Simulation summary

According to PBE0, RbHf2Sb3O12 (R-3c) has a mean atomic volume of 19 Å3/atom. According to r²SCAN+rVV10, a hydrogen interstitial in BaPt intermetallic (P63/mmc) has an E_bind (single H interstitial) of 0.19 eV, a ΔV on adding one H atom of 7.7 Å³ and a change in total magnetic moment of the cell on adding one H atom of 0.00 Bohr magnetons. At the DFT-r2SCAN level, Mg2ZrCu intermetallic (P4/nmm) shows a mean atomic volume of 20 Å3/atom. At the DFT-r2SCAN level, a chlorine interstitial in platinum silicide (Pt3Si2) (Cmcm) (remark: with the framework broken) shows an E_bind (single Cl interstitial) of -2.08 eV. According to HSE06, as a correction to r²SCAN+rVV10, zircon-type scandium orthovanadate(110) surface (I41/amd) (atoms: as cut, against: InP) has a HSE06-calculated ionization energy (IE) of 8.77 eV and an EA (HSE06) of 4.60 eV. At the r²SCAN, against HSE06's band edges level, indium substituting for silicon in ordered ZnSn0.5Si0.5N2 (Pmn21) shows an acceptor level above the VBM of 0.55 eV and a deepest defect level measured from the nearest band edge of 0.55 eV. According to DD-r²SCANH with spin-orbit coupling, barium chromium nitride (Ba5CrN5) (C2/m) has a computed E_gap of 0.5 eV. According to the study of a defect (r²SCAN, along one configuration coordinate), zinc substituting for gallium in β-gallium sesquioxide (C2/m) has a Huang–Rhys parameter S of the defect center of 19.9 and a room-temperature linewidth of the acceptor emission band of 0.64 eV. According to DFT (LDA), Y31TiAg32 intermetallic (Im-3m) has a net spin moment of 0.0 Bohr magnetons per atom. According to DFT-r2SCAN, the (001) surface of Mg3Al2Ge3 (Pnma) has a surface energy per unit area of 0.8 J m-2. At the DFT-r2SCAN level, a neutral oxygen vacancy in barium tellurite (P21/m) (μ_O at the O-rich limit) shows a defect formation enthalpy ΔHf of 3.0 eV. At the r²SCAN with the RPA's correction level, a neutral titanium vacancy in titanium tungsten oxide (Ti2WO6) (P-31m) shows a titanium vacancy energy E_vac with the random-phase approximation (RPA) correction of 3.14 eV. According to r²SCAN's harmonic phonons, and in part a learned potential's expansion of a structure that it relaxed and DFT didn't, ilmenite-type magnesium metastannate has a zero-point renormalization of the band gap (r2SCAN phonons) of -544 meV, a zero-point plus thermal band-gap renormalisation at 300 K (r²SCAN phonons) of -661 meV and a temperature coefficient of the bandgap dE_g/dT around 300 K using r2SCAN phonons of -0.814 meV/K. According to r²SCAN+rVV10, the (100) surface plane of strontium gallium aluminum telluride (SrGaAlTe4) (P4/nbm) has a surface energy per unit area of 0.3 J m-2. At the DFT-r2SCAN level, a neutral O vacancy in AcTaO4 (Cmc21) (O-rich) shows a defect formation enthalpy ΔHf of 6.6 eV. According to the study of a defect (r²SCAN+rVV10, against HSE06's band edges), Sb on Te's site in Cu2InAlTe4 (I-4) has a defect formation energy at mid-gap under the most favorable growth conditions of 0.54 eV.